First-principles data

SiO2 (Ama2), +2% biaxial strain in the (100) plane by GLLB-SC (remark: doubtful) → hole mass (harmonic mean over directions) 4.157 m_e
ordered WSe$_{1.5}$Te$_{0.5}$ (Pmn2$_{1}$) by PBE+D3(BJ) (remark: doubtful) → hole mass (harmonic mean over directions) 0.938 m_e
SnTiPb$_{2}$O$_{6}$ (P4mm), -2.4% [001] uniaxial strain by DFT-PBE → hole mass (harmonic mean over directions) 0.557 m_e
PbS$_{2}$O$_{5}$ (P2$_{1}$/c) by DFT-PBEsol → hole mass (harmonic mean over directions) 1.535 m_e